Simulation summary

According to rVV10, CClN (space group Pmmn) has a lowest zone-center optical phonon frequency (negative if imaginary) of 78.70 cm⁻¹.

According to SevenNet-l3i5 (machine-learned potential), Y$_2$La$_2$O$_4$TeSe (space group Amm2) has a volume per atom of 20 Å³/atom.

According to MACE-MPA-0+D3(BJ) (machine-learned potential), PtLaI (space group P$\bar{3}$m1) ((0001) biaxial strain, ε = +1.5%) has a volume per atom of 32 Å³/atom.

According to LAK, GaInAg$_2$SeTe$_3$ (space group P1) has a hole eff. mass (directional harmonic avg.) of 0.228 m_e.

According to HSE, Zn$_2$AgPd (space group Fm$\bar{3}$m) has a K$_0$ of 118 GPa.

At the GGA-PBEsol level, Zn$_3$PbSe$_2$Te$_2$ (space group Cm) (remark: without LO-TO splitting) shows a maximum zone-center phonon frequency (no LO-TO splitting) of 187 cm⁻¹.

At the MS2 level, Cs$_2$SeCl$_4$Br$_2$ (space group I4/mmm) shows a volume per atom of 33 Å³/atom.

According to HSE, Ruddlesden-Popper Cd$_2$Rb$_3$Cl$_7$ has a calculated smallest valence-to-conduction band gap at the same k-point of 4.383 eV.